Computed values

AlN (F-43m), +2% biaxial strain in the (111) plane by r2SCAN -> lowest Γ-point phonon frequency excluding acoustic modes (imaginary reported as negative) 624.1 cm^-1
ReVS2Se2 (P3m1), at 1.5 GPa by PBE+D3(BJ) -> volume per atom 17.0 Å3/atom